Crystal	Space group	System	Theory	Result
Li2ZrPtSb2	P-4m2	(001) surface	r2SCAN+rVV10	surface formation energy 0.40 J/m2
(10-11) Rh(HF2)3 surface	R-3	-	r2SCAN+rVV10	ionization potential (IP) 7.33 eV
LuSI	Pmmn	-	rev-vdW-DF2	formation energy from the elements -1.79 eV/atom
Th3Ga4	Immm	(010) surface	DFT-PBE	vacuum work function 2.68 eV
Ni3GaSb	P-6m2	-	DFT-r2SCAN	elastic shear modulus 70 GPa; elastic modulus 182 GPa
(211) BaPdTl surface	C2/m	-	DFT-r2SCAN	vacuum work function 2.87 eV
Ba5Pd4As4	I-4m2	-	DFT-PBEsol	net magnetic moment μ 0.00 μ_B/atom
Si: silicon with 1 B and 1 C added, in charge state +1, structure 6fab58	-	-	PBEsol	ΔE vs. initial structure 0.39 eV
Mg2IrH7	Fm-3m	-	DFT-HSE06	calculated smallest direct gap 3.12 eV
Pr6O6S5	Amm2	-	DFT-HSE06	ρ_calc 5.58 g cm⁻³; decomposition energy (negative if stable) 28 meV atom⁻¹
Ba2MnFeO6	Amm2	-	r2SCAN+U	cell volume per atom 13.1 Å³/atom
+2%-strained Ga4AsSb3	-	-	DFT-PBEsol	formation enthalpy from the binaries 22.1 meV atom⁻¹
(112) WNiP surface	Pnma	treated as non-magnetic	DFT-r2SCAN	vacuum work function 4.69 eV
(001) BiICl2 surface	P-1	against: InP	HSE06, with the vacuum from r2SCAN+rVV10	IP (HSE06) 7.43 eV; electron affinity χ calculated with HSE06 4.01 eV
AcMgI5	P2/m	-	r2SCAN+rVV10	net magnetic moment μ 0.00 μ_B/atom
GaN: GaN with 1 C and 1 O added, and 1 N removed, in charge state +2, structure 031a81	-	-	PBEsol	ΔE vs. initial structure -4.56 eV